DFT results

Q: What does HSE06+D3(BJ) give for V_Mo in the near-interface region of amorphous SiO₂ on a MoS₂ monolayer (3.1 Å into the monolayer MoS2 from interface 1, at a site bonded to 6 S, Fermi level at the VBM of monolayer MoS2, against bcc Mo) (remark: one site in one model; includes a wider rearrangement of the stack; the carrier is trapped on other atoms nearby; not converged with the cell's size; a hybrid's energy for a metal is a doubtful reference; not checked against measurements)?
A: The formation energy (charge -3) is 12.67 eV.

Q: What does r2SCAN+rVV10 give for V_W in the near-interface region of amorphous HfO₂ on a WSe₂ monolayer (3.2 Å into the monolayer WSe2 from interface 1, at a site bonded to 6 Se, Fermi level at the VBM of monolayer WSe2, against bcc W) (remark: one site in one model; the carrier is trapped on other atoms nearby; the defect moves or rebonds away from this site; not checked against measurements)?
A: The formation energy (charge +1) is 4.68 eV and the formation energy (charge 0) is 5.10 eV.

Task: estimate the rev-vdW-DF2 result for the Ir(CH₂CHCH₂)(CH₂CHCH) adsorbate on the IrAl(110) slab with mixed Al–Ir termination and a pre-existing adlayer of 5.9 AlCl units per nm² (1.02 nm² cell) (remark: this method missed its lab check on clean surfaces; the layer rearranges into a higher form than its reference, and a lower one may exist; an adsorbed state may be short-lived).
Answer: formation energy (against Ir(s), CH4(g) and H2(g)) 7.77 eV and change in adsorption energy from the clean surface (positive if weaker) 2.79 eV

Task: estimate the r2SCAN result for O_i near the o-Hf₀.₅Zr₀.₅O₂(100)/a-SiO₂ interface (1.0 Å into the amorphous SiO2 from interface 2, bonded to 1 O at charge +2, bonded to 1 Hf + 1 Si at charge -2, Fermi level at the VBM of orthorhombic Hf0.5Zr0.5O2, against O2 molecules) (remark: one site in one model; includes a wider rearrangement of the stack; not checked against measurements).
Answer: formation energy (charge +1) -1.15 eV